{"formula": "Zn3MgSe4", "sg": "P-43m, No. 215", "case": "Sb incorporated on the Zn sublattice (Sb_Zn), an ordered alloy, with the pure elements as reservoirs", "xc": "r2SCAN with HSE06 band edges", "remark": "not checked against measurements", "formation energy with Fermi level in mid gap [eV]": 2.62, "most stable charge with Fermi level in mid gap [e]": 1}
{"formula": "gaseous Ni(C2H4)", "case": "name: (ethylene)nickel", "xc": "binary-encounter-Bethe (BEB) theory on Hartree-Fock orbitals with an ωB97M-V threshold", "remark": "not checked against measurements; its ionization threshold is unsure", "electron-impact ionization rate coefficient (Maxwellian electrons, kT = 2 eV) [m³/s]": 8.5e-16, "electron-impact ionization rate coefficient (Maxwellian electrons, kT = 3 eV) [m³/s]": 4e-15, "electron-impact ionization rate coefficient (Maxwellian electrons, kT = 5 eV) [m³/s]": 1.8e-14, "electron-impact ionization rate coefficient (Maxwellian electrons, kT = 10 eV) [m³/s]": 7.1e-14}
{"formula": "single-layer WSe2", "case": "one impact of a neutral 15 eV Ar atom, incident along the normal, aimed at a point 0.1 Å from the highest atom, which is Se, on a line that passes 0.10 Å from Se at the top and 1.81 Å from W 1.7 Å below the top, slab at 0 K, at the moment of the greatest force on the projectile", "xc": "DFT (r2SCAN)", "remark": "not checked against measurements; one trajectory, not a mean", "potential energy (relative to the slab at rest and the projectile far away) [eV]": 10.45}
{"formula": "HfO2", "sg": "Pca21, No. 29", "case": "Si–Si defect pair (Si_Hf–Si_Hf), charge -1, spin 1/2, about C1 symmetry, nucleus: Hf with 7 O at 2.05 to 2.68 Å, 3.24 Å from the atom with the most spin", "xc": "hybrid DFT (HSE06)", "remark": "this charge is never the stable one; the electron may be partly the host's own; the isotropic part lacks core polarization", "principal ¹⁷⁷Hf hyperfine value (smallest in size) [MHz]": 11.4, "principal ¹⁷⁷Hf hyperfine value (middle in size) [MHz]": 11.6, "principal ¹⁷⁷Hf hyperfine value (largest in size) [MHz]": 13.9}
{"formula": "CaO (bulk)", "sg": "Fm-3m", "case": "etch reaction CaO(s) + 2 HCl(g) + 2 pyridine(g) → CaCl2(py)2(g) + H2O(g) (py = pyridine)", "xc": "RPBE//r2SCAN+rVV10", "remark": "only r2SCAN+rVV10 has a lab check's verdict", "overall reaction energy per atom removed [eV]": -1.70}
{"formula": "polar orthorhombic (Pca21) Hf0.5Zr0.5O2 with Ba on 3.12% of the cation sites and compensating vacancies on 1.56% of the O sites", "case": "(001) film at -1% biaxial strain, one quasi-random Zr16Hf15BaO63 cell, lowest unconstrained path found for polarization reversal in 32 formula units", "xc": "HSE06 on r2SCAN+rVV10 geometries", "remark": "not checked against measurements", "switching barrier [meV per formula unit]": 35.0}
{"formula": "amorphous Ru37Ta37N26 with one added Bi atom", "case": "relaxed from the largest voids, mean over sites", "xc": "DFT (r2SCAN)", "remark": "a learned potential made the glass", "Bader charge of Bi (at the easiest hop's saddle) [e]": -0.34, "Bader volume of Bi (at the easiest hop's saddle) [Å³]": 24.4, "magnetic moment of Bi (at the easiest hop's saddle) [μB]": 0, "distance from Bi to its nearest atom (at the easiest hop's saddle) [Å]": 2.61}
{"formula": "diamond cubic Si", "sg": "Fd-3m", "case": "Al on Si's site next to interstitial C, net spin 1 μB at charge 0 and 0 μB at charge -1, in a metastable form at charge 0", "xc": "hybrid DFT (HSE06)", "transition level above valence band (0/-1) [eV]": 0.65, "transition level below conduction band (0/-1) [eV]": 0.49}
{"formula": "ZrHfO4", "sg": "Pc, No. 7", "case": "Fe incorporated on the Hf sublattice (Fe_Hf), net spin 4 μB at charge +2 and 5 μB at charge +1, in a metastable form at charge +1", "xc": "DFT (r2SCAN)", "remark": "the same atoms are lower as another defect; a lower electronic state was found; from an extrapolated curve; such barriers missed their lab check, and real ones can be far lower", "classical capture barrier from the configuration-coordinate curves (electron capture at charge +2) [eV]": 2.31, "Marcus capture barrier (electron capture at charge +2) [eV]": 1.96}
{"formula": "HfSiO4", "sg": "I41/amd", "case": "N on O's site, net spin 1 μB at charge 0 and 0 μB at charge -1", "xc": "DD-r2SCAN", "remark": "such values missed their lab check", "vertical emission energy if radiative (electron capture at charge 0) [eV]": 3.79, "vertical photoionization energy (electron release from charge -1) [eV]": 6.44, "vertical emission energy if radiative (hole capture at charge -1) [eV]": 2.14, "vertical photoionization energy (hole release from charge 0) [eV]": 4.80}
{"formula": "amorphous oxide of In and Ga in the atomic ratio 1:1", "case": "O atom (neighbours Ga at 1.93 Å (which has 3 O), Ga at 1.93 Å (6 O), In at 2.19 Å (6 O); 3.29 Å from the defect) at an O vacancy with one H 3.2 Å away (charge -1; as H on metal; the missing O was bonded to 3 In and 1 Ga; the metals nearest to the vacant site are Ga at 1.7 Å, In at 1.8 Å, In at 2.5 Å, Ga at 3.6 Å and Ga at 3.7 Å)", "xc": "DFT (r2SCAN)", "remark": "such values missed their lab check; a learned potential made the glass; metals trap two of the electrons, and in HSE06 such forms are almost never as stable as charge +1", "quadrupole coupling C_Q of ¹⁷O [MHz]": -2.29, "field-gradient asymmetry η": 0.86}
{"formula": "aqueous oxidation of the Si-Ge bond of Si(OH)-Ge at a corner of a ten-atom cage cut from silicon and capped with H, as on a (111) face, with Si elsewhere (a cluster model of SiGe) by HO2⁻", "case": "3 further explicit waters, etchant at 1 mol/L, multistep oxidation", "xc": "r2SCAN-D4/SMD//B3LYP-D4", "remark": "this method missed its lab check", "Gibbs energy of the reactant complex relative to the separated reactants (25 °C) [kJ/mol]": -24.7, "Gibbs energy of the first transition state relative to the separated reactants (Si-O forms, 25 °C) [kJ/mol]": 21.6, "Gibbs energy of the intermediate relative to the separated reactants (adduct, 25 °C) [kJ/mol]": -9.0, "Gibbs energy of the second transition state relative to the separated reactants (Ge-O forms, Si-Ge breaks and O-O breaks, 25 °C) [kJ/mol]": -16.3, "Gibbs energy of the product complex relative to the separated reactants (25 °C) [kJ/mol]": -428.3}
{"formula": "amorphous In-Zn oxide (In:Zn = 2:1)", "case": "O atom (bonded to 2 In and 1 Zn; 3.59 Å from the defect) at an O vacancy with one H 4.4 Å away (charge -1; as H on metal; the missing O was bonded to 2 In and 2 Zn; the metals nearest to the vacant site are In at 1.8 Å, In at 2.0 Å, Zn at 2.2 Å, Zn at 3.2 Å and In at 3.5 Å)", "xc": "HSE06 on r2SCAN geometries", "remark": "such values missed their lab check; a learned potential made the glass; the structure isn't a minimum in HSE06; it may ionize in a larger cell; metals trap two of the electrons, and in HSE06 such forms are almost never as stable as charge +1", "quadrupole coupling C_Q of ¹⁷O [MHz]": 5.36}
{"formula": "zircon (ZrSiO4)", "case": "Al–vacancy defect pair (Al_Si–V_O), in its lowest form at each charge", "xc": "DD-r2SCAN", "remark": "not checked against measurements", "transition level above valence band (+2/+1) [eV]": 1.33, "pressure coefficient of the transition level's height above the valence band (+2/+1) [meV/GPa]": -14, "pressure coefficient of the transition level's depth below the conduction band (+2/+1) [meV/GPa]": 41}
{"formula": "monoclinic ZrO2", "sg": "P21/c, No. 14", "case": "Nb–O defect pair (Nb_Zr–O_i), charge -2, spin 1/2, about C1 symmetry", "xc": "PBEsol on HSE06 geometries", "net spin on all the Nb atoms [electrons]": 0.67, "net spin on all the O atoms [electrons]": 0.22, "net spin on all the Zr atoms [electrons]": 0.11}
{"formula": "α-quartz GeO2", "sg": "P3121, No. 152", "case": "Ag interstitial defect (Ag_i), in the lowest form on its migration path", "xc": "DFT (PBEsol)", "remark": "not checked against measurements", "relaxation volume (charge +1, Fermi level at the valence band top) [Å³]": 17.6, "relaxation volume (charge +1, Fermi level at the conduction band bottom) [Å³]": 22.6}